hydroxylated (0001) surface of wurtzite ZnO with 5.6 bridging OH groups per nm², surface Zn atom (bonded to 4 O; 1.2 Å below the adsorbate-free surface's top heavy atom; one of 2 alike) beside the adsorbed product of the step O-H* + O-InMe2* → (O)2InMe* + CH4 (earlier: InMe3 binds at O-H and loses Me as CH4), areal coverage of 0.92 per square nanometer / r²SCAN on r²SCAN+rVV10 geometries (remark: the slab has an unscreened polarization field; the product may have lower forms) / Bader charge on Zn in the ground state: 1.29 e / final-state partial charge on Zn from Bader analysis, including the charge of the core hole: 1.83 e / spread of initial-state Zn 2p3/2 binding-energy shifts over like sites (maximum minus minimum): 0.09 eV
fluorinated m-HfO2(-111) at a coverage of 18.3 F atoms nm⁻², Zn atom (bonded to 2 C) of intact adsorbed ZnEt2, areal coverage of 0.76 per square nanometer / r²SCAN on r²SCAN+rVV10 geometries (remark: the surface is metastable, as it has a lower form; a bond of the surface opens) / Bader charge on Zn in the ground state: 0.80 e / final-state partial charge on Zn from Bader analysis, including the charge of the core hole: 1.35 e / Bader electron gain ΔN of the adsorbate in response to core ionization (overestimates the transferred charge): 0.10
V2N [P-31m], interstitial Zn / r²SCAN / q_Bader(Zn): -0.94 e / local magnetic moment on Zn: 0 μB / relaxation volume: 16.9 Å3 / closest Zn-V contact: 2.23 Å
Mo2C [Pbcn], Zn_Mo defect / r²SCAN / q_Bader(Zn): 0.57 e / local magnetic moment on Zn: 0 μB / relaxation volume: -0.5 Å3 / closest Zn-C contact: 2.16 Å / closest Zn-Mo contact: 2.75 Å
pristine tungsten (110) substrate, Zn atom (bonded to 2 C, and to 4 W of the surface) of intact adsorbed ZnEt2, areal coverage of 0.88 per square nanometer / r²SCAN on r²SCAN+rVV10 geometries (remark: at best metastable, as a reacted form is lower) / Bader charge on Zn in the ground state: 0.38 e / final-state partial charge on Zn from Bader analysis, including the charge of the core hole: 0.65 e / Bader electron gain ΔN of the adsorbate in response to core ionization (overestimates the transferred charge): 0.80